First-principles data

HSE06-D3(BJ)//r2SCAN+rVV10 run on low-cristobalite SiO₂(101) carrying 4.9 single (Q³) SiOH groups per 100 Å², reaction O-AlEt2* + H → O-AlEt(CH2CH2)* + H2 (hydrogen abstraction by a radical; following O-H* + AlEt3 → O-AlEt2* + C2H6; the grafted Al is bonded to one O and one OH of the surface), periodic cell with a 1.63 nm² cross section (remark: not checked against measurements) finished: activation energy Ea measured from the adsorbed state = 0.15 eV, energy of the transition state with respect to the infinitely separated reactants = 0.20 eV, reverse barrier height measured from the adsorbed product state = 0.45 eV, overall barrier Eb (biggest climb from any state to a downstream state, up to and including desorption) = 0.20 eV
rev-vdW-DF2//r2SCAN+rVV10 run on Cl-terminated Si(001)-(2×1) with rebonded SB steps, reaction GeH2(g) + Cl* → GeH2Cl* (insertion in a surface bond) at a surface Si atom that is rebonded to a step, 4.73 nm² slab cell (remark: not checked against measurements) finished: Ea from the adsorbed state = 1.15 eV, TS energy vs. separated reactants = 0.00 eV, reverse activation energy = 1.73 eV
r2SCAN+rVV10 run on β-Si₃N₄(0001) surface terminated with 6.0 OH nm⁻² and 6.0 NH nm⁻², reaction O-H* + Hf(MeCp)2Me(OMe) → O-Hf(MeCp)2Me* + MeOH (Hf(MeCp)2Me(OMe) = methoxo(methyl)bis(methylcyclopentadienyl)hafnium), lateral cell area: 1.50 nm² (remark: this method missed its lab check on barriers; the slab has a lower form) finished: activation barrier relative to the adsorbed state = 0.78 eV, apparent activation energy relative to the separated reactants = -0.33 eV
r2SCAN+rVV10 run on adsorbate-free Ge(001)-(2×1), reaction Ge2H6(g) → Ge2H5* + H* (dissociative adsorption) at the two atoms of one dimer (bare Ge and bare Ge), 2.56 nm² slab cell (remark: this method missed its lab check on barriers) finished: Ea from the adsorbed state = 0.56 eV, TS energy vs. separated reactants = -0.05 eV, reverse activation energy = 1.94 eV, overall energy barrier (largest rise from any state to a later one) = 0.56 eV
HSE06-D3(BJ)//r2SCAN+rVV10 with a CCSD(T) cluster correction run on H/Si(110) surface, H-covered everywhere but the reaction site, reaction SiH2Cl2(g) → SiH2Cl* + Cl* (dissociative adsorption) at two bonded surface atoms (bare Ge and bare Ge), 1.25 nm² slab cell (remark: r2SCAN+rVV10 missed its lab check on barriers) finished: Ea from the adsorbed state = 0.46 eV, TS energy vs. separated reactants = 0.04 eV, reverse activation energy = 1.80 eV, overall energy barrier (largest rise from any state to a later one) = 0.46 eV
optB88-vdW//r2SCAN+rVV10 run on amorphous WO₃ surface bearing 4.1 OH groups per square nanometer, a model of the native oxide on W metal, reaction C3H9OSi* + H2 → C3H10OSi + H* at a full inhibitor layer of (dimethylamino)trimethylsilane (bound by SiMe3(NMe2) + H* → SiC3H9* + C2H7N; 2.7 per nm²), lateral cell area: 1.46 nm² (remark: r2SCAN+rVV10 missed its lab check on layers' densities and losses; one patch of a glass that a learned potential made) finished: activation barrier relative to the adsorbed state = 2.37 eV, apparent activation energy relative to the separated reactants = 2.26 eV, E(adsorbed products) − E(separated reactants) = 1.63 eV, reaction energy from the separated reactants to the separated products = 2.01 eV, by-product desorption energy = 0.38 eV
rev-vdW-DF2//r2SCAN+rVV10 run on non-crystalline Al₂O₃ with 7.2 surface OH groups per square nanometer, reaction C2H2N3* + H* → triazole at a full inhibitor layer of 1,2,4-triazole (bound by triazole + OH* → C2H2N3* + H2O; 2.7 per nm²), lateral cell area: 1.11 nm² (remark: r2SCAN+rVV10 missed its lab check on layers' densities and losses; one patch of a glass that a learned potential made; the slab has a lower form) finished: Ea = 2.23 eV, reaction energy to the adsorbed products = 1.00 eV, energy of reaction to the separated products = 2.63 eV, by-product desorption energy = 1.63 eV
rev-vdW-DF2//r2SCAN+rVV10 run on bare Pt(111) surface, reaction Hf(MeCp)2Me2 → C14H19Hf* + H* (by C-H scission; Hf(MeCp)2Me2 = dimethylbis(methylcyclopentadienyl)hafnium), lateral cell area: 1.07 nm² (remark: r2SCAN+rVV10 missed its lab check on barriers; a lower path may exist; a lower, reacted state exists; its electronic state is in doubt) finished: activation barrier relative to the adsorbed state = 0.42 eV
HSE06-D3(BJ)//r2SCAN+rVV10 run on amorphous Ta2O5 with 4.7 OH per nm², reaction O-H* + O-Hf(NMe2)3* → (O)2Hf(NMe2)2* + HNMe2 (later ligand exchange; following O-H* + Hf(NMe2)4 → O-Hf(NMe2)3* + HNMe2; the grafted Hf is bonded to one O and one OH of the surface), 1.27 nm² cell (remark: r2SCAN+rVV10 missed its lab check on barriers; one patch of a glass that a learned potential made) finished: activation barrier relative to the start of the reaction pathway = 0.74 eV, reverse reaction barrier relative to the adsorbed product state = 1.27 eV, max(Ej − Ei) over all states i and later states j of the reaction path, including the desorbed state = 1.83 eV
rev-vdW-DF2//r2SCAN+rVV10 run on bare Si₀.₇₅Ge₀.₂₅(001)-2×1 surface, reaction PH3(g) → PH2* + H* (dissociative adsorption) at the two atoms of one dimer (bare Si and bare Si), 2.41 nm² slab cell (remark: r2SCAN+rVV10 missed its lab check on barriers; one random arrangement of the alloy) finished: Ea from the adsorbed state = 0.85 eV, TS energy vs. separated reactants = -0.38 eV, reverse activation energy = 1.70 eV
optB88-vdW//r2SCAN+rVV10 run on non-crystalline HfO₂ with 6.7 surface OH groups per square nanometer, reaction C3H7O* + H* → iPrOH at a full inhibitor layer of isopropanol (bound by iPrOH + OH* → C3H7O* + H2O; 5.0 per nm²), lateral cell area: 1.19 nm² (remark: r2SCAN+rVV10 missed its lab check on layers' densities and losses; one patch of a glass that a learned potential made) finished: Ea = 0.47 eV, reaction energy to the adsorbed products = 0.07 eV, energy of reaction to the separated products = 1.13 eV, by-product desorption energy = 1.06 eV
r2SCAN+rVV10 run on pristine (100) surface of TiN, reaction MoF6 → MoF6* (between the inhibitors) at a full inhibitor layer of butylphosphonic acid (bound by BuPO3H2 → PC4H10O3* + ½ H2; 5.6 per nm²), less one molecule per cell,, lateral cell area: 1.78 nm² (remark: not checked against measurements; the adsorbed precursor is ionized, so this holds only at about one per cell; the top may be a constrained point on the way into the layer) finished: activation barrier relative to the adsorbed state = 0.14 eV
rev-vdW-DF2//r2SCAN+rVV10 run on bare Mo(110) surface, reaction [C5H7O2]* + MoO2Br2 → Br* + [C5H7O2]MoO2Br* at a full inhibitor layer of acetylacetone (enol) (bound by Hacac → C5H7O2* + ½ H2; 3.3 per nm²), lateral cell area: 1.54 nm² (remark: not checked against measurements; from a constrained structure, not a true saddle; the adsorbed precursor is ionized, so this holds only at about one per cell; the true top may be higher) finished: activation barrier relative to the adsorbed state = 1.32 eV
r2SCAN+rVV10 run on adsorbate-free monoclinic ZrO₂(1̄11), reaction MoO2Cl2 → MoO2Cl* + Cl* (dissociative adsorption), 1.33 nm² slab cell (remark: this method missed its lab check on barriers; no saddle was found; the barrier from the intact adsorbed state is unknown) finished: activation barrier relative to the start of the reaction pathway = 0.00 eV